{"formula": "Ni₆Zn₂N", "sg": "#123", "case": "cobalt-for-zinc substitution (Co_Zn), 1 out of 8", "xc": "PBEsol", "density of states N(E) averaged over approximately EF ± 0.4 eV [states/eV per atom]": 0.820, "spin polarisation in the vicinity of the Fermi level [%]": -20.82, "total spin moment per cell [μ_B]": 4.907, "maximum site-projected spin moment [μ_B]": 1.977}
{"formula": "Sr₂Pt₃ZnGe₄", "sg": "#115", "case": "cobalt-for-platinum substitution (Co_Pt) (4-fold site), 6.67% Co doping", "xc": "r²SCAN", "density of states N(E) averaged over approximately EF ± 0.4 eV [states/eV per atom]": 0.415}
{"formula": "Ba₂CaPt₇Al₂", "sg": "#166", "xc": "PBEsol", "remark": "doubtful: it relaxed to a cell whose proportions differ from the given one's by over 8%", "density of states N(E) averaged over approximately EF ± 0.4 eV [states/eV per atom]": 0.381}
{"formula": "Mg₂Si", "sg": "#62", "xc": "vdW-DF2", "density of states N(E) averaged over approximately EF ± 0.4 eV [states/eV per atom]": 0.206}
{"formula": "VNi₃RuSi₃", "sg": "#24", "xc": "PBEsol", "density of states N(E) averaged over approximately EF ± 0.4 eV [states/eV per atom]": 0.665, "ΔH_mix relative to VRu₄Si₃ (P4/mmm) and VNi₄Si₃ (P4/mmm) [meV/atom]": 27.35}
{"formula": "Ca₅Zn₃", "sg": "#69", "case": "nickel-for-zinc substitution (Ni_Zn) (8-fold site), 1 out of 12", "xc": "PBEsol", "density of states N(E) averaged over approximately EF ± 0.4 eV [states/eV per atom]": 0.860}
{"formula": "Sc₅IrPt₄", "sg": "#123", "case": "neutral vacancy on the iridium sublattice (V_Ir), 40-atom simulation cell", "xc": "r²SCAN", "density of states N(E) averaged over approximately EF ± 0.4 eV [states/eV per atom]": 0.588}
{"formula": "CaMg₅Al₂", "sg": "#12", "xc": "r²SCAN", "density of states N(E) averaged over approximately EF ± 0.4 eV [states/eV per atom]": 0.327}
{"formula": "Ta4FeCo", "sg": "I422", "case": "neutral Co vacancy, 24-atom cell", "xc": "PBEsol", "density of states N(E) averaged over approximately EF ± 0.4 eV [states/eV per atom]": 1.098}
{"formula": "Ti3Ga", "sg": "Pm-3n", "xc": "vdW-DF3-opt2", "density of states N(E) averaged over approximately EF ± 0.4 eV [states/eV per atom]": 1.335}
{"formula": "FeSi₂", "sg": "#123", "case": "nickel-for-silicon substitution (Ni_Si), 1 out of 16", "xc": "vdW-DF3-opt2", "density of states N(E) averaged over approximately EF ± 0.4 eV [states/eV per atom]": 0.394}
{"formula": "CeAgCd2", "sg": "Fm-3m", "case": "neutral Ag-on-Cd antisite, 32-atom cell", "xc": "TM", "density of states N(E) averaged over approximately EF ± 0.4 eV [states/eV per atom]": 1.040, "spin polarisation in the vicinity of the Fermi level [%]": 46.07, "total spin moment per cell [μ_B]": 8.303, "maximum site-projected spin moment [μ_B]": 0.901}
{"formula": "Pt₇Cu₅", "sg": "#25", "case": "neutral vacancy on the copper sublattice (V_Cu) (next to 6 Cu and 6 Pt), 36-atom simulation cell", "xc": "r²SCAN", "density of states N(E) averaged over approximately EF ± 0.4 eV [states/eV per atom]": 0.727}
{"formula": "Y₄PtSe₂S", "sg": "#10", "case": "lutetium-for-yttrium substitution (Lu_Y) (next to 1 Pt, 2 S and 3 Se), 1 out of 16", "xc": "r²SCAN", "density of states N(E) averaged over approximately EF ± 0.4 eV [states/eV per atom]": 0.534}
{"formula": "Sc₂SbS", "sg": "#166", "case": "oxygen-for-sulfur substitution (O_S), 1 out of 7", "xc": "HSE06", "density of states N(E) averaged over approximately EF ± 0.4 eV [states/eV per atom]": 0.352}
{"formula": "Hf2Nb2VC5", "sg": "R-3m", "case": "neutral C vacancy (next to 6 Hf), 40-atom cell", "xc": "HSE06", "density of states N(E) averaged over approximately EF ± 0.4 eV [states/eV per atom]": 0.280}
{"formula": "V₂W₃N₅", "sg": "#187", "xc": "r2SCAN+rVV10", "density of states N(E) averaged over approximately EF ± 0.4 eV [states/eV per atom]": 0.383}
{"formula": "Nb4IrPd3Si4", "sg": "Pm", "case": "neutral Pd-on-Nb antisite (site 2 of 4), 24-atom cell", "xc": "PBEsol", "density of states N(E) averaged over approximately EF ± 0.4 eV [states/eV per atom]": 0.527}
{"formula": "Ta5Nb5C2N3", "sg": "P3m1", "case": "Ge substituting for C (site 1 of 2), 25% Ge", "xc": "SG4", "density of states N(E) averaged over approximately EF ± 0.4 eV [states/eV per atom]": 0.436}
{"formula": "Hf₃CP", "sg": "#63", "case": "boron-for-carbon substitution (B_C), 1 out of 6", "xc": "r2SCAN+SOC", "density of states N(E) averaged over approximately EF ± 0.4 eV [states/eV per atom]": 0.374}
{"formula": "SrMgAl₃", "sg": "#119", "case": "neutral vacancy on the magnesium sublattice (V_Mg), 45-atom simulation cell", "xc": "r2SCAN-L", "density of states N(E) averaged over approximately EF ± 0.4 eV [states/eV per atom]": 0.316}
{"formula": "Nb₄MoS₁₀", "sg": "#160", "case": "neutral vacancy on the niobium sublattice (V_Nb) (site 3 of 4), 45-atom simulation cell", "xc": "HSE06+D3(BJ)", "density of states N(E) averaged over approximately EF ± 0.4 eV [states/eV per atom]": 0.405}
{"formula": "Hf₆NbC₇", "sg": "#166", "xc": "r2SCAN-L", "density of states N(E) averaged over approximately EF ± 0.4 eV [states/eV per atom]": 0.187}
{"formula": "Ba₂RuIrGa₆", "sg": "#225", "case": "tin-for-gallium substitution (Sn_Ga), 1 out of 24", "xc": "PBEsol", "density of states N(E) averaged over approximately EF ± 0.4 eV [states/eV per atom]": 0.380}